ST12 Ge by optB86b-vdW → calculated widest gap near the Fermi level 0.427 eV, calculated gap between filled and empty levels 0.427 eV
Ba₄PBiO (I4mm), neutral bismuth-on-phosphorus antisite defect, 35-site supercell by DD-RSH-CAM → calculated widest gap near the Fermi level 1.249 eV, calculated gap between filled and empty levels 1.249 eV